Computed values

Crystal	Case	Method	Remark	Result
orthorhombic (Pca2_1) Hf0.5Zr0.5O2(001) ferroelectric capacitor with Ta-terminated TaN(111) electrodes at zero bias	8 cation planes thick, ordered alloy, rock-salt TaN strained to fit the film, abrupt single-domain model, polarization counted from cubic fluorite, with 1/2 O added for each outermost cation at its top interface, at the top electrode	PBEsol on r²SCAN+rVV10 geometries	the same calculation in r2SCAN+rVV10 missed its lab check; an electrode reconstructed; includes any change in the interface's bonding	switching-induced shift of the electron injection barrier (P away from minus toward the electrode) -0.39 eV
Ge	gallium–nitrogen defect pair (GaGe–NGe), at the measured lattice, charge 0, C3v symmetry, local vibrational mode: the highest of 2, 2-fold degenerate	HSE06	-	vibrational wavenumber in the harmonic approximation using a cell with 64 sites and a single k point 439 cm^-1